Computed values

crystal	symmetry	theory	result
SrYNO	P4/mmm	TM	E_f -2.18 eV/atom
half-Heusler TiPtGe	-	OFR2	cell volume per atom 17.3 Å3/atom
Cs2BeO2	I4/mmm	HSEsol	cell volume per atom 23.4 Å3/atom
TiMoInC	P-6m2	PET-OMAD-S (machine-learned potential)	E_f -0.48 eV/atom